Computed values

## amorphous SiO2 with 4.1 OH per nm², reaction O-H* + SiH3(NiPr2) → O-SiH2(NiPr2)* + H2 (first ligand exchange), 1.45 nm² cell
HSE06-D3(BJ)//r2SCAN+rVV10 results
remark: not checked against measurements; includes a rearrangement after desorption; one patch of a glass that a learned potential made
energy cost of releasing the product molecule from the surface into the gas phase: -0.22 eV